First-principles data

Compound, Space group, Case, experimental value, Method, Remark, Result
SrTaNO₂, Pmc2₁, -, -, MACE-MPA-0 (machine-learned potential), -, energy of formation -2.53 eV/atom
Co₂AgAl₃, P4/mmm, "(110) face, 10.0 Å thick", -, HSE06, -, calculated band gap 0.00 eV
NbMo₂Se₂Te₄, P3m1, "neutral tellurium vacancy (site 3 of 4), supercell size: 36 atoms, reference: pure elements", -, optB88-vdW, doubtful: it includes the strain energy of another functional's geometry, defect formation energy 2.25 eV
MoSi2-type Au₂Al, I4/mmm, "cobalt substituting for aluminum, 1 out of 9", -, r2SCAN, -, density of states within about 0.4 eV of the Fermi level 0.254 states/eV per atom; spin polarisation near the Fermi level -6.68 %; net spin moment of the cell 1.994 μB; largest spin moment on one atom 1.973 μB
PH₄Br, P4/nmm, "sheet, 3-layer-thick film", -, rVV10, -, ionization energy 7.12 eV
Na₂CN₂, C2/m, "(010) face, 14.8 Å thick", -, r2SCAN, -, electron affinity 1.06 eV
Ga₂In₃BAsSb₅, Pmm2, -, -, BEEF-vdW, doubtful: it includes the strain energy of another functional's geometry, energy of mixing from Ga2B4AsSb5 and Ga2In4AsSb5 in the Pmm2 structure 60.98 meV/atom
cubic HfV₂O₇, Pa3̄, -, -, r2SCAN+rVV10, -, energy of formation -2.91 eV/atom
PdNi3, P4/mmm, "(110) surface, 3.6 Å film", -, mBEEF, -, work function 4.87 eV
TaWMo, -, "(100) film, approximately 13 Å thick, with Ti on the outermost Mo sites", -, HSEsol+SOC, -, work function 3.92 eV
Yb3Co, Pnma, -, -, PET-OMat-S (machine-learned potential), doubtful: it relaxed to a cell whose proportions differ from the given one's by over 8%, volume 23.8 Å³/atom
PdPtGe2S8, C2/m, -, -, vdW-DF2, doubtful: it includes the strain energy of another functional's geometry, energy of mixing from PdGeS4 and PtGeS4 in the P2/m structure -0.198 meV/atom
Sc₂Zn₂Sn, -, "(100) film, ≈10-Å-thick layer with the outermost Sc substituted by Hf, indices in the ordered crystal's lattice basis", -, r2SCAN, -, density of states within about 0.2 eV of the Fermi level 0.741 states/eV per atom
La₃TlC, Pm3̄m, "neutral lanthanum interstitial, supercell size: 35 atoms", -, r2SCAN+SOC, -, density of states within about 0.4 eV of the Fermi level 0.574 states/eV per atom
stibnite Sb₂S₃, -, "sheet, 1-layer", bulk Sb2S3 (Pnma): band gap 1.78 eV (direct), LDA, -, calculated band gap 1.04 eV
Ga₄Al₂P₄SbAs, Cmmm, -, -, r2SCAN-L, -, calculated band gap 0.00 eV
HfV6P4, P-6m2, "neutral V vacancy (11-fold site), 33-atom cell", -, HSE06, -, density of states within about 0.4 eV of the Fermi level 0.556 states/eV per atom
Y₃NbRu₄, P4/mmm, "(110) face, 11.6 Å thick", -, r2SCAN, -, density of states within about 0.2 eV of the Fermi level 0.670 states/eV per atom
Zr₄RhGe, I422, "(100) face, 9.8 Å thick", -, r2SCAN, -, mean distance to the nearest neighbour 2.707 Å; distance between the film's outermost nuclei 8.177 Å; shortest distance between two atoms 2.555 Å
Ta₄MoVC₆, C2/m, "(100) face, 9.3 Å thick", -, HSE06, doubtful, density of states within about 0.2 eV of the Fermi level 0.223 states/eV per atom
TiCo4Pt, F-43m, "Ni substituting for Co, 1 in 16", -, PBEsol, -, substitution energy -0.10 eV
Co₃PtPd, R3m, -, -, SevenNet-0 (machine-learned potential), -, shear modulus (Hill average) 61.69 GPa; Young's modulus (Hill average) 165.1 GPa; elastic constant C11 301.4 GPa; elastic constant C12 146.3 GPa; elastic constant C13 95.19 GPa; elastic constant C33 262.4 GPa
TiHg, P4/mmm, -, -, r2SCAN, -, density of states within about 0.2 eV of the Fermi level 0.620 states/eV per atom; mean Fermi velocity 4.945 10⁵ m/s; spin polarisation near the Fermi level 27.50 %; largest spin moment on one atom 1.028 μB
ScW, P4/nmm, "(101) face, 11.8 Å thick", -, PBEsol, -, surface energy 2.21 J/m2